Compound; Symmetry; Functional; Result
CaGe2P2; P42mc; r²SCAN + spin-orbit coupling; SOC-corrected r2SCAN band gap 0.46 eV
Rb2KWF6; Fm-3m; r²SCAN+U; formation enthalpy -2.9 eV/atom
K2Cd2PuTe4; C2/m; r²SCAN+rVV10; DOS at the Fermi level 0.29 per eV per atom
RbSrMnO4; P212121; r²SCAN+U; Θ_CW 4.0 K
C₄H₁₂B₁₀O₄; P1̄, triclinic; r²SCAN+rVV10; "NN H–O separation 1.01 angstrom; NN H–B separation 1.18 angstrom; NN C–O separation 1.22 angstrom; NN C–C separation 1.51 angstrom"
Fe₄CoGa; P4/mmm, tetragonal; r2SCAN meta-GGA; "magnetic polarization J 1.99 T; spin polarisation P(E_F) -43 %"
Ba₂Co₂PaO₆; R3̄m, rhombohedral; r²SCAN+U; "conduction-band density-of-states effective mass 7.0 m₀; 300 K effective density of conduction-band states N_C 4.6e+20 cm^-3; ΔE to next CB (same spin) 0.01 eV; hole effective mass m_h* 7.3 m₀; m_dh* 12 m₀; effective DOS N_v (T = 300 K) 1e+21 cm^-3"
Sc₃Ir₂Zn; Cmmm, orthorhombic; r2SCAN meta-GGA; "ε_1 at 633 nm -3.6; imaginary part of the dielectric function at 633 nm 17"
Sc₂MgAu₆; C2/m, monoclinic; r2SCAN meta-GGA; "mean atoms-in-molecules (AIM) basin volume for Sc 10.3 Å³; mean atoms-in-molecules (AIM) basin volume for Mg 5.8 Å³; mean atoms-in-molecules (AIM) basin volume for Au 22.9 Å³"
C₃H₆ClN₃O₄; Cmc2₁, orthorhombic; r²SCAN+rVV10; m_e* 5.10 m₀
Mn₂Pd₅Ge; Pbam, orthorhombic; r2SCAN meta-GGA; "mean atoms-in-molecules (AIM) basin volume for Mn 10.8 Å³; mean atoms-in-molecules (AIM) basin volume for Pd 16.7 Å³; mean atoms-in-molecules (AIM) basin volume for Ge 13.5 Å³"
SrCePt₂As₂; P3̄m1, trigonal; HSE06 hybrid DFT; computed bandgap energy 0.0 eV